First-principles data

C15 Laves phase TaV2 by BLYP -> electronic density of states near the Fermi level (within about 0.4 eV) 1.304 states/eV per atom
rhombohedral MoB2, neutral V_Mo, 24-atom simulation cell by r2SCAN meta-GGA -> electronic density of states near the Fermi level (within about 0.4 eV) 0.281 states/eV per atom
tetragonal TiNbN2 (space group I41/amd) by r2SCAN meta-GGA -> electronic density of states near the Fermi level (within about 0.4 eV) 0.457 states/eV per atom
monoclinic Ge3Sn (space group C2/m), As_Ge (next to 2 Ge and 2 Sn), substituted fraction x = 1/24 by DFT (PBEsol) -> electronic density of states near the Fermi level (within about 0.4 eV) 0.180 states/eV per atom
hexagonal ThRu3B2 (space group P6/mmm), neutral Ru_B, 36-atom simulation cell by r²SCAN+D3(BJ)-ATM -> electronic density of states near the Fermi level (within about 0.4 eV) 0.584 states/eV per atom
hexagonal LiZn3 (space group P63/mmc), neutral Zn_Li, 24-atom simulation cell by DFT (PBEsol) (remark: doubtful) -> electronic density of states near the Fermi level (within about 0.4 eV) 0.204 states/eV per atom
trigonal TaMoS3Se (space group P3m1), Bi_Ta, substituted fraction x = 1/4 by rSCAN -> electronic density of states near the Fermi level (within about 0.4 eV) 0.176 states/eV per atom
Fe2Co3Ni3 (space group P-4m2) by optB88-vdW -> electronic density of states near the Fermi level (within about 0.4 eV) 0.896 states/eV per atom, spin polarization P close to the Fermi level -38.48 %, maximum local spin moment 2.619 μB
YB4 (space group P4/mbm) by r2SCAN meta-GGA -> electronic density of states near the Fermi level (within about 0.4 eV) 0.111 states/eV per atom
orthorhombic ZrTiSi4 (space group Amm2), neutral V_Zr, 30-atom simulation cell by r²SCAN+SOC -> electronic density of states near the Fermi level (within about 0.4 eV) 0.256 states/eV per atom
cubic Mo6PtAl (space group Pm-3), neutral Pt_Al, 32-atom simulation cell by LAK -> electronic density of states near the Fermi level (within about 0.4 eV) 0.706 states/eV per atom
trigonal Hf6O (space group P-31c), P_O, substituted fraction x = 1/6 by DFT (PBEsol) -> electronic density of states near the Fermi level (within about 0.4 eV) 0.609 states/eV per atom
orthorhombic TiVGe4 (space group F222), neutral Vac_Ti, 36-atom simulation cell by r²SCAN+SOC -> electronic density of states near the Fermi level (within about 0.4 eV) 0.427 states/eV per atom
hexagonal WMoN2 (space group P63/mmc), neutral Mo_W, 32-atom simulation cell by DFT (PBE) -> electronic density of states near the Fermi level (within about 0.4 eV) 0.423 states/eV per atom
trigonal MoSi2C3 (space group P3m1), In_Si (site 4 of 4), In doping level: 6.25% by MS2 -> electronic density of states near the Fermi level (within about 0.4 eV) 0.305 states/eV per atom
trigonal Ge6SiC (space group P3m1), Ga_Si, substituted fraction x = 1/4 by r2SCAN meta-GGA -> electronic density of states near the Fermi level (within about 0.4 eV) 0.119 states/eV per atom
HfTiB2 (space group P21/m), neutral B interstitial, 32-atom cell by DFT (PBEsol) -> electronic density of states near the Fermi level (within about 0.4 eV) 0.468 states/eV per atom
Co2PdNiGe4 (space group Pm) by DFT (PBE) -> electronic density of states near the Fermi level (within about 0.4 eV) 0.418 states/eV per atom
TiMo2PtS8 (space group P3m1), neutral S vacancy (site 6 of 8), 36-atom cell by DFT (PBE) (remark: doubtful) -> electronic density of states near the Fermi level (within about 0.4 eV) 0.379 states/eV per atom
rhombohedral ScRh3B (space group R-3m), Al_B, substituted fraction x = 1/7 by optB88-vdW -> electronic density of states near the Fermi level (within about 0.4 eV) 0.558 states/eV per atom
fcc Ca (space group Fm-3m) by AM05 -> electronic density of states near the Fermi level (within about 0.4 eV) 1.168 states/eV per atom, orientationally averaged unscreened plasma frequency 4.205 eV, direction-averaged ρλ 12.13 10⁻¹⁶ Ω m²
cubic ZrCu2Cd (space group Fm-3m), Au_Cu, substituted fraction x = 1/16 by DFT (PBE) -> electronic density of states near the Fermi level (within about 0.4 eV) 0.405 states/eV per atom
trigonal HfZr2N3 (space group P-3m1), neutral V_N (site 2 of 4), 36-atom simulation cell by r²SCAN+rVV10 -> electronic density of states near the Fermi level (within about 0.4 eV) 0.280 states/eV per atom
Zr5CuSn3 (space group P63/mcm), neutral Sn vacancy, 36-atom cell by r2SCAN meta-GGA -> electronic density of states near the Fermi level (within about 0.4 eV) 0.818 states/eV per atom
Zr2TiN3 (space group Immm), O substituting for N (site 1 of 2), 6.67% O by DFT (PBEsol) -> electronic density of states near the Fermi level (within about 0.4 eV) 0.389 states/eV per atom
trigonal WN (space group P-3m1), neutral V_N, 36-atom simulation cell by DFT (PBE) -> electronic density of states near the Fermi level (within about 0.4 eV) 0.393 states/eV per atom
cubic Laves phase YAl2, La_Y, substituted fraction x = 1/8 by DFT (PBE) (remark: doubtful) -> electronic density of states near the Fermi level (within about 0.4 eV) 0.515 states/eV per atom
IrRhAs2I2, 2D sheet by DFT (PBE) -> electronic density of states near the Fermi level (within about 0.4 eV) 0.595 states/eV per atom
fluorite-type CoSi2, Pt_Co, substituted fraction x = 1/8 by DFT (PBEsol) -> electronic density of states near the Fermi level (within about 0.4 eV) 0.320 states/eV per atom
NbMoC2 (space group P-3m1), neutral C interstitial, 36-atom cell by r²SCAN+rVV10 -> electronic density of states near the Fermi level (within about 0.4 eV) 0.495 states/eV per atom
monoclinic SnSi2 (space group Cm), P_Si (site 6 of 8), P doping level: 12.5% by DFT-LDA -> electronic density of states near the Fermi level (within about 0.4 eV) 0.169 states/eV per atom
tetragonal Mg2SnCdSe4 (space group P4/mmm), Cl_Se (next to 4 Cd and 2 Mg), Cl doping level: 6.25% by DFT (PBE) -> electronic density of states near the Fermi level (within about 0.4 eV) 0.111 states/eV per atom